First-principles data

Within ωB97M-V//r2SCAN+rVV10, the reaction HfH4* → HfH4(g) at the added Hf atom (originally bonded to 6 F) on HfF4(100) plus one HfF4 unit (periodic surface cell, 1.52 nm² in area) (remark: not checked against measurements) is found to have a desorption energy of the etch product of 3.71 eV. The reaction La(CF3COO)* + 2 F* → La vacancy + LaF2(CF3COO)(g) at a top La atom (originally bonded to 9 F) on LaF3(0001) (1.33 nm² cell) was studied in HSE06-D3(BJ)//r2SCAN+rVV10 (remark: not checked against measurements), where its desorption energy of the etch product equals 5.82 eV. Within rev-vdW-DF2//r2SCAN+rVV10, the reaction AlBr3* → Al vacancy + AlBr3(g) at a top Al atom (originally bonded to 5 F) on α-AlF3(11-20) (periodic surface cell, 1.39 nm² in area) (remark: not checked against measurements; a state may be metastable) is found to have a desorption energy of the etch product of 2.52 eV. Within RPBE//r2SCAN+rVV10, the reaction Co(HCOO)* + Cl* → CoCl(HCOO)(g) at the added Co atom (originally bonded to 4 Cl) on CoCl2(10-14) plus one CoCl2 unit (periodic surface cell, 1.49 nm² in area) (remark: not checked against measurements; its electronic state is in doubt) is found to have a desorption energy of the etch product of 0.63 eV. The reaction Sr(NH3)* + 2 F* → Sr vacancy + SrF2(NH3)(g) at a top Sr atom (originally bonded to 7 F) on SrF2 (111) (periodic surface cell, 1.29 nm² in area) was studied in ωB97M-V//r2SCAN+rVV10 (remark: not checked against measurements), where its desorption energy of the etch product equals 6.56 eV. Within HSE06-D3(BJ)//r2SCAN+rVV10, the reaction CrCl2* + F* → Cr vacancy + CrFCl2(g) at a top Cr atom (originally bonded to 5 F) on CrF3(01-12) at its fivefold site (1.27 nm² cell) (remark: not checked against measurements; a state may be metastable; includes a rearrangement of the surface) is found to have a desorption energy of the etch product of 5.42 eV. Within HSE06-D3(BJ)//r2SCAN+rVV10, the reaction Cu(SCH3)2* → Cu vacancy + Cu(SCH3)2(g) at a top Cu atom (originally bonded to 4 Cl) on CuCl2 (001) (periodic surface cell, 1.67 nm² in area) (remark: not checked against measurements; a lower magnetic state may exist; its electronic state is in doubt) is found to have a desorption energy of the etch product of 4.30 eV. The reaction Sc(NMe2)2* + F* → Sc vacancy + ScF(NMe2)2(g) at a top Sc atom (originally bonded to 6 F) on ScF3(100) (6-fold coordinated site) (periodic surface cell, 1.62 nm² in area) was studied in rev-vdW-DF2//r2SCAN+rVV10 (remark: not checked against measurements; a state may be metastable; includes a rearrangement of the surface; the vacancy's form may be peculiar to r2SCAN+rVV10), where its desorption energy of the etch product equals 4.31 eV.